First-principles data

With DFT (r2SCAN), we obtain for a neutral Sn vacancy (site 4 of 4) in Sn4SiGe3 (Pmm2) (32-atom cell, from the pure elements) a formation energy E_f of 0.80 eV.

Calculations on a neutral nitrogen vacancy (next to 4 B) in AlBN2 (P-4m2) (32-atom host supercell, chemical potentials taken from the elemental phases) with MS1 (remark: doubtful: it includes the strain energy of another functional's geometry) yield a formation energy E_f of 6.52 eV.

With vdW-DF-cx, we obtain for a neutral Li interstitial in MgCd7Se6Te2 (C2) (32-atom cell, from the pure elements) (remark: doubtful: it includes the strain energy of another functional's geometry) a formation energy E_f of -0.31 eV.

Calculations on a neutral tin vacancy (site 3 of 4) in Sn7Y3 (Cmmm) (in the yttrium-rich limit, using a cell of 30 atoms) with OFR2 (remark: doubtful: it includes the strain energy of another functional's geometry) yield a formation energy E_f of 0.09 eV.

Calculations on a neutral barium vacancy (site 1 of 3) in Ag2Ba5Sn (Fmmm) (32-atom host supercell, chemical potentials taken from the elemental phases) with DFT-PBEsol yield a formation energy E_f of 0.83 eV.

With SOGGA, we obtain for a neutral gallium vacancy in CeGaNi (P-62m) (27-atom host supercell, chemical potentials taken from the elemental phases) (remark: doubtful: it includes the strain energy of another functional's geometry) a formation energy E_f of 2.85 eV.

With DFT (r2SCAN), we obtain for a neutral titanium vacancy in AlCoPtTi (R3m) (32-atom host supercell, chemical potentials taken from the elemental phases) a formation energy E_f of 3.88 eV.

With vdW-DF-cx, we obtain for a neutral potassium self-interstitial in H4KMgRb (I4mm) (63-atom host supercell, chemical potentials taken from the elemental phases) (remark: doubtful: it includes the strain energy of another functional's geometry) a formation energy E_f of 2.86 eV.

Calculations on a neutral titanium vacancy in Al3Co3TiW (P-4m2) (32-atom host supercell, chemical potentials taken from the elemental phases) with MACE-MPA-0 (machine-learned potential) yield a formation energy E_f of 1.25 eV.

Calculations on a neutral silicon vacancy (site 1 of 7) in CGe2Si7 (R3m) (30-atom host supercell, chemical potentials taken from the elemental phases) with r2SCAN-L (remark: doubtful: it includes the strain energy of another functional's geometry) yield a formation energy E_f of 2.20 eV.

With hybrid DFT (HSE06), we obtain for a neutral nickel vacancy in Ni4Pt (I4/m) (in the nickel-rich limit, using a cell of 30 atoms) (remark: doubtful: it includes the strain energy of another functional's geometry) a formation energy E_f of 0.74 eV.

Calculations on a neutral tin vacancy in Pd3Sn (I4/mmm) (in the palladium-rich limit, using a cell of 32 atoms) with hybrid DFT (HSE06) (remark: doubtful: it includes the strain energy of another functional's geometry) yield a formation energy E_f of 0.83 eV.

Calculations on a neutral Ag vacancy in MgY3Ag4 (P4/mmm) (32-atom cell, from the pure elements) with r2SCAN+SOC (remark: doubtful: it includes the strain energy of another functional's geometry) yield a formation energy E_f of 1.16 eV.

Calculations on a neutral tantalum vacancy (site 1 of 2) in ordered Ta0.75Nb0.25W (Pmmm) (32-atom host supercell, chemical potentials taken from the elemental phases) with PET-OMAD-S (machine-learned potential) yield a formation energy E_f of 4.84 eV.

Calculations on a neutral ruthenium vacancy (14-fold site) in Hf3Ru4Ta (P4/mmm) (32-atom host supercell, chemical potentials taken from the elemental phases) with SCAN+rVV10 (remark: doubtful: it includes the strain energy of another functional's geometry) yield a formation energy E_f of 2.15 eV.

Calculations on a neutral antimony antisite on the strontium site (site 1 of 2) in BiSb5Sr8 (I-4) (28-atom host supercell, chemical potentials taken from the elemental phases) with DFT (r2SCAN) yield a formation energy E_f of 1.97 eV.